crystal  symmetry  functional  volume [Å³/atom]
TlIn4I5  Immm  PET-MAD-S 1.6 (machine-learned potential)  42.2